DFT results

1. amorphous InGaZnO4 (a-InGaZnO4), O atom (of a hydroxyl; neighbours Zn at 2.00 Å (which has 4 O), Zn at 2.03 Å (4 O), Zn at 2.04 Å (4 O); H at 0.978 Å; 0.98 Å from the defect) at interstitial H (charge +1; as a hydroxyl; nearest metals Zn at 2.3 Å, Zn at 2.6 Å, Zn at 2.6 Å, Zn at 2.7 Å and Ga at 2.8 Å): HSE06 ΔSCF on r2SCAN geometries (remark: a learned potential made the glass; without the cell's charged background, about 0.2 eV higher per unit of positive charge) O 1s chemical shift in binding energy, referenced to the average of all O sites in the defect-free film 0.94 eV